Formula & Case & Theory & Remark & Result \\
\hline
amorphous indium-zinc oxide (1:5 In:Zn) & O atom (bonded to 2 In and 1 Zn; 3.03 Å from the defect) at an O vacancy (charge 0; the missing O was bonded to 2 In and 2 Zn; nearest metals In at 1.2 Å, Zn at 2.0 Å, In at 2.5 Å, Zn at 2.7 Å and Zn at 3.6 Å) & LAK on r²SCAN geometries & such values missed their lab check; a learned potential made the glass & C_Q(¹⁷O) 4.10 MHz \\
gas-phase conversion of Ta(CH$_{3}$)$_{3}$Cl$_{2}$ to Ta(CH$_{3}$)$_{3}$BrCl via protonolysis by HBr with release of HCl & - & transition-state theory with Eckart tunneling on PW6B95-D3(BJ)//ωB97X-D3(BJ) & the same calculation in ωB97M-V missed its lab check on rates & common logarithm of the high-pressure limiting rate coefficient in cm³ molecule⁻¹ s⁻¹ at 100 °C -21.0; common logarithm of the high-pressure limiting rate coefficient in cm³ molecule⁻¹ s⁻¹ at 200 °C -19.4; common logarithm of the high-pressure limiting rate coefficient in cm³ molecule⁻¹ s⁻¹ at 300 °C -18.3; common logarithm of the high-pressure limiting rate coefficient in cm³ molecule⁻¹ s⁻¹ at 400 °C -17.5 \\
cubic gallium arsenide & substitutional O impurity at the As site, in the q = +1 charge state & r²SCAN + T-matrix & not checked against measurements; the defect's scattering is probably a little low; a charged defect's resonance can depend on the cell's size & lowest frequency of resonant phonon scattering, identified from phase shifts, sharp or broad 3.5 THz \\
interstitial Mg in amorphous Y$_{2}$O$_{3}$ & charge state q = 0, lowest-energy site per supercell, averaged over supercells & DFT (r2SCAN) & not checked against measurements; a learned potential made the glass; charge or spin leaves the guest in some cells & dissolution energy relative to bulk Mg 0.38 eV; insertion energy relative to an isolated Mg atom -1.33 eV \\
gas-phase ion-pair formation e⁻ + Zr(NHtBu)(OMe)3 → Zr(OMe)3⁻ + NHtBu⁺ (rearranged) + e⁻ & - & PBE0-D3(BJ)//ωB97X-D3(BJ) & not checked against measurements & thermochemical reaction threshold ΔE(0 K) 8.61 eV \\
surface reaction Al(CH$_{3}$)$_{2}$F_ads → Al(CH$_{3}$)F_ads + CH$_{3}$_ads on Ni$_{2}$Al$_{3}$(10$\bar{1}$1), Al termination & - & r²SCAN+rVV10//rev-vdW-DF2 & this method puts whole depositions too far uphill & surface reaction energy ΔE, each adsorbate in its own cell -0.30 eV \\
fluorinated ($\bar{1}$11) facet of m-HfO$_{2}$ (θ_F = 18.3 nm⁻²) & F atom (bonded to W; F-W 1.83 Å; one of 4 alike) of intact adsorbed WF6, surface concentration Γ = 0.76 nm⁻² & r²SCAN ΔSCF on r²SCAN+rVV10 geometries & not checked against measurements; the surface is metastable, as it has a lower form; a bond of the surface opens & F 1s binding energy shift relative to F bonded to W in gas-phase WF$_{6}$ -0.12 eV; F 1s BE shift, initial-state part (reference: F bonded to W in gas-phase WF$_{6}$) 0.98 eV; final-state contribution to the F 1s core-level shift relative to F bonded to W in gas-phase WF$_{6}$ -1.10 eV \\
polar orthorhombic (Pca21) HfO2 with Al on 6.25% of the cation sites and H on 3.12% of the anion sites & stress-free, one quasi-random Hf30Al2O62H2 cell, single domain, axis 1 the long one and 3 along the polarization as counted from fluorite & hybrid DFT (HSE06) & not checked against measurements & piezoelectric constant e$_{33}$ -1.58 C/m²; piezoelectric constant e$_{31}$ -1.95 C/m²; piezoelectric constant e$_{32}$ -1.42 C/m²; piezoelectric constant e$_{15}$ -0.37 C/m²; piezoelectric constant e$_{24}$ 0.53 C/m² \\